Computed values

Formula & Space group & Functional & Remark & Result \\
\hline
La4YTe5 & I4/mmm & r2SCAN+rVV10 & - & Fermi-level DOS including spin-orbit effects 0.64 per eV per atom \\
AcNaO$_{4}$Sr$_{2}$ & P2/m & r2SCAN & - & distance between the nearest actinium and oxygen atoms 2.49 Å; distance between the nearest strontium and oxygen atoms 2.52 Å; distance between the nearest sodium and oxygen atoms 2.53 Å \\
As$_{4}$Ca$_{2}$Cu$_{3}$Zn & P-4m2 & r2SCAN & - & Fermi-level density of states 0.12 per eV per atom \\
BaNiRhZn & R3m & r2SCAN & - & ratio of absorption cross-section to particle volume for a small sphere suspended in water at wavelengths of 400 to 700 nm 17 μm²/μm³; ratio of absorption cross-section to particle volume for a small sphere suspended in water at wavelengths of 700 to 1350 nm 6.1 μm²/μm³ \\
AgBi$_{2}$Ca$_{3}$Sn$_{3}$ & P-62m & r2SCAN+rVV10 & - & calculated electronic band gap 0.0 eV \\
Nd5Mn2O12 & C2/m & HSE06 & 4f levels left out & calculated electronic band gap 0.0 eV \\
C4H4BaO6 & P21/c & r2SCAN+rVV10 & - & distance to the convex hull 128 meV atom⁻¹; cohesive energy of the solid 5.24 eV/atom; density 3.19 g/cm^3 \\
NpCm$_{2}$N$_{4}$ & Pbam & r2SCAN & - & occupation n_6d per Np atom 1.8; mean energy of the filled neptunium 6d states measured from the valence band edge -3.59 eV; occupation n_5f per Np atom 3.7; mean energy of the filled neptunium 5f states measured from the valence band edge -1.66 eV; occupation number n_6d per Cm atom 1.5; mean energy of filled Cm 6d states referenced to the top of the valence band -3.06 eV \\
Cu$_{2}$SrZn$_{3}$ & Cmcm & r2SCAN & - & heat of formation -0.2 eV/atom \\
La$_{3}$Ni$_{2}$Sn$_{4}$ & C2/m & r2SCAN & - & imaginary part of the interband dielectric function at 0.5 eV 35; imaginary part of the interband dielectric function at 0.75 eV 28; imaginary part of the interband dielectric function at 1 eV 28; imaginary part of the interband dielectric function at 1.25 eV 23; imaginary part of the interband dielectric function at 1.5 eV 19; imaginary part of the interband dielectric function at 2 eV 17 \\
MgRh2Zn3 & P21/m & r2SCAN & - & shear modulus 46.9 GPa; modulus of elasticity in tension 126 GPa; Poisson ratio 0.35; density 8.39 g/cm^3; inverse volume compressibility 136 GPa; universal elastic anisotropy index 2.0 \\
CuTe$_{2}$V & P2$_{1}$/m & r2SCAN & - & absolute value of the nuclear quadrupole coupling constant of vanadium 2.26 MHz; highest nuclear quadrupole resonance frequency of vanadium 0.458 MHz \\